First-principles data

Formula & Symmetry & System & Functional & Remark & Calculated band-gap energy [eV] \\
\hline
rhombohedral CuAlO2 (copper aluminum oxide) & R3m, rhombohedral & - & DFT-PBEsol & - & 0.00 \\
monoclinic Zn2Cd2Se3Te & C2, monoclinic & +1% biaxial strain in the (001) plane, other dimensions held & B1WC & - & 1.49 \\
tetragonal MnCs2Cl5Br & I4mm, tetragonal & spins parallel & HSE12s & - & 1.61 \\
monoclinic Hg2Cd2SeTe3 & Cm, monoclinic & - & TM & - & 0.00 \\
K2PtC6N6 & P-31m & - & DFT-HSE06 & - & 7.30 \\
tetragonal SnCdAg2Se4 & I-4, tetragonal & - & DFT (LDA) & - & 0.00 \\
tetragonal CS2 (carbon disulfide) & P4_2/mnm, tetragonal & +2.25% biaxial strain in the (001) plane & r²SCAN+rVV10 & - & 3.21 \\
SrPb2SnTe3S & Pm & - & DFT-HSE06 & - & 1.11 \\
ZrTiTa2Hf4Ge4 & Pmm2 & - & DFT-r2SCAN & - & 0.00 \\
orthorhombic IrCoLa & Imma, orthorhombic & at 5 GPa & DFT-PBEsol & - & 0.00 \\
trigonal In2Au3PdCa2 & P3m1, trigonal & at 2 GPa & DFT-HSE06 & - & 0.00 \\
tetragonal BiZn4Se2Cl & I4/mmm, tetragonal & - & rSCAN & - & 0.00 \\
monoclinic SnGeSeTe & Pm, monoclinic & - & DFT-HSE06 & - & 0.83 \\
rhombohedral Al4CuCoRh2 & R-3m, rhombohedral & - & DFT-PBEsol & - & 0.00 \\
YGaO3 & Pm-3m & - & mBEEF & - & 3.44 \\
tetragonal In4GeSb2Se & I-42m, tetragonal & - & PBE0 & - & 0.76 \\
orthorhombic Bi5InSr2 & Cmmm, orthorhombic & +4.5% shear strain between [100] and [010] & HISS & doubtful: it relaxed to a cell whose proportions differ from the given one's by over 8% & 0.00 \\
orthorhombic In4Rh6NbTi & Cmmm, orthorhombic & - & HISS+SOC & - & 0.00 \\
Pt5Al & P4/mmm & - & DFT-HSE06 & - & 0.00 \\
tetragonal MnK2Br4 & I4/mmm, tetragonal & on the lattice of Rb2MnBr4 & DFT-r2SCAN & - & 2.19 \\
triclinic C12H12N2Po2 & P-1, triclinic & - & HSE06+D3 & - & 1.64 \\
orthorhombic InCu2Li6 & Immm, orthorhombic & on the lattice of Cu2Au6In & BLYP & - & 0.00 \\
TiHf2VO8 & C222 & +1% biaxial strain in the (100) plane & DFT-PBEsol & - & 0.00 \\
triclinic C12H12Br4CuN2 & P-1, triclinic & - & r²SCAN+D3(BJ)-ATM & doubtful: a missing or small moment may come from starting with too little spin, or none & 0.00 \\
cubic InRhRuHf & F-43m, cubic & - & PBEsol+DMFT & - & 0.00 \\
cubic LiNi4Hf & F-43m, cubic & - & DFT-PBEsol & - & 0.00 \\
monoclinic C2H4P4 & Cc, monoclinic & - & rVV10 & - & 1.24 \\
monoclinic RhMnO4 & P2_1, monoclinic & - & r²SCAN+D3(BJ) & doubtful & 0.00 \\
trigonal CoRh5 & P-3m1, trigonal & - & DFT-HSE06 & - & 0.00 \\
trigonal SnZr2SrBa2O9 & P-3m1, trigonal & - & GW (G₀W₀@r²SCAN) & - & 5.69 \\
tetragonal MnRbP & P4/nmm, tetragonal & - & DFT-HSE06 & doubtful: this method may have relaxed the cell to another structure than the given one & 0.00 \\
W8Pt & I4/mmm & at 12 GPa & optB88-vdW & - & 0.00 \\